Simulation summary

Hf2Al5Ge [P4/mmm] / r²SCAN / net spin moment 0.00 Bohr magnetons per atom
InLa3Te6 [No. 58] / r²SCAN / net spin moment 0.00 Bohr magnetons per atom
FeO11V3Zn2 [No. 2] / r2SCAN+U / net spin moment 0.00 Bohr magnetons per atom
Bi12MnIn3O28 [P1] / r2SCANh (remark: the magnetic order is undecided) / net spin moment 0.05 Bohr magnetons per atom
Nd4Te3Zn [No. 221] / r2SCAN+rVV10 (remark: 4f moments left out) / net spin moment 0.00 Bohr magnetons per atom
Mn2Pd7Sn3 [No. 164] / r²SCAN (remark: the magnetic order is undecided) / net spin moment 0.74 Bohr magnetons per atom
Hf20VAg3Sn12 [P-31m] / GGA-PBEsol / net spin moment 0.00 Bohr magnetons per atom
O48PSr8Ta15 [No. 1] / r2SCANh / net spin moment 0.00 Bohr magnetons per atom
Au4Ca3 [No. 148] / r2SCAN+rVV10 / net spin moment 0.00 Bohr magnetons per atom
BaLaSn [No. 139] / r2SCAN+rVV10 / net spin moment 0.00 Bohr magnetons per atom
PtSe7Ta2 [No. 12] / vdW-DF3-opt2 / net spin moment 0.00 Bohr magnetons per atom
Sr7YBi16O48 [P-31m] / HSE / net spin moment 0.00 Bohr magnetons per atom
TiSi2O6 [C2/c] / HSE / net spin moment 0.00 Bohr magnetons per atom
CdSe4SiSr [No. 40] / HSE / net spin moment 0.00 Bohr magnetons per atom
LiBa3Pb3 [C2/m] / r2SCAN+rVV10 / net spin moment 0.00 Bohr magnetons per atom
LiRu2Sc3 [No. 164] / r²SCAN / net spin moment 0.00 Bohr magnetons per atom